With r²SCAN+rVV10, we obtain for tricarbonyl(trimethylenemethane)ruthenium adsorbed on a full inhibitor layer of butylphosphonic acid (bound by BuPO3H2 → PC4H10O3* + ½ H2; 5.6 per nm²) on clean TiN(100) (simulation cell cross-section 1.78 nm²) (remark: its electronic state is in doubt) a minimum interatomic distance between C of the adsorbed molecule and H of the inhibitor layer of 2.79 Å, a precursor Ru height above the top non-hydrogen atom of the undisturbed layer of 3.9 Å and a q_Bader of the adsorbed molecule of -0.01 e.
Calculations on bis(2,4-dimethylpentadienyl)ruthenium adsorbed on a full inhibitor layer of acetic acid (bound by AcOH → C2H3O2* + ½ H2; 7.6 per nm²), less one molecule per cell, on clean Ru(0001) surface (simulation cell cross-section 1.57 nm²) with r²SCAN+rVV10 yield a minimum interatomic distance between C of the adsorbed molecule and H of the inhibitor layer of 2.63 Å, a precursor Ru height above the top non-hydrogen atom of the undisturbed layer of 3.6 Å and a q_Bader of the adsorbed molecule of 0.01 e.
Calculations on bis(ethylcyclopentadienyl)ruthenium adsorbed on a full inhibitor layer of butyltrihydroxysilane (bound by Si(nBu)(OH)3 + H* → SiC4H11O2* + H2O; 2.8 per nm²), less one molecule per cell, on amorphous SiO2 with 4.1 OH per 100 Å² of surface (simulation cell cross-section 1.45 nm²) with r²SCAN+rVV10 (remark: one patch of a glass that a learned potential made; the slab has a lower form) yield a minimum interatomic distance between C of the adsorbed molecule and H of the inhibitor layer of 2.12 Å, a precursor Ru height above the top non-hydrogen atom of the undisturbed layer of -1.2 Å and a q_Bader of the adsorbed molecule of 0.04 e.
With r²SCAN+rVV10, we obtain for bis(ethylcyclopentadienyl)ruthenium adsorbed on a full inhibitor layer of 1,2,4-triazole (bound by triazole + NH2* → C2H2N3* + NH3; 3.4 per nm²), less one molecule per cell, on amorphous Si3N4 with 4.3 NH2 and 4.3 NH per nm² (1.16 nm² cell) (remark: one patch of a glass that a learned potential made; the slab has a lower form) a minimum interatomic distance between C of the adsorbed molecule and H of the inhibitor layer of 2.46 Å, a precursor Ru height above the top non-hydrogen atom of the undisturbed layer of 0.8 Å and a q_Bader of the adsorbed molecule of 0.01 e.